DFT results

ωB97X-D3(BJ) gives the gas-phase protolysis Nb(N(CH3)2)5 + HCOOH → Nb(N(CH3)2)4(HCOO) + HN(CH3)2 a Nb-O distance (new bond in the first product) of 2.21 Å, a Nb-O Mayer bond order (new bond in the first product) of 0.95, a Hirshfeld charge on the Nb in the first product of 0.85 e, a H-N distance (new bond in the second product) of 1.01 Å and a H-N Mayer bond order (new bond in the second product) of 0.98. B3LYP-D4/C-PCM gives TS2 for cleavage of the Nb–O bond of the Nb2O5 model cluster NbO(OH)2-ONbO(OH)2 by HF in water (3 further explicit waters, etchant at 1 mol/L, a path on which the metal first binds the new group; at this point: Nb-O breaks) a Nb-O distance (bond to the leaving group) of 3.098 Å and a magnitude of the imaginary frequency of 82 cm-1.